At the PET-OMAD-S (machine-learned potential) level, a Ta dopant on a Nb site (Ta_Nb) in NbSF2 (space group P4/mmm, no. 123) (1 in every 8 substituted) shows a substitution energy of -0.10 eV.

At the DFT-PBEsol level, a neutral vacant Se site (Va_Se) in a sheet of TiSSe (36-atom supercell, referenced to the pure elements) (remark: doubtful) shows a defect formation enthalpy ΔHf of 1.53 eV.

According to DFT (LDA), the (100) surface plane of Zr3Si2 (space group P4/mbm, no. 127) (3.6 Å thick) (remark: doubtful: it includes the strain energy of another functional's geometry) has a surface energy σ of 2.56 J/m².

At the MS2 level, hexagonal gallium telluride (space group P63/mmc, no. 194) (remark: doubtful: it includes the strain energy of another functional's geometry) shows a ΔHf of -0.34 eV/atom. Measurements on GaTe (C2/m) find a formation enthalpy of -78 kJ/mol (298 K, calorimetry).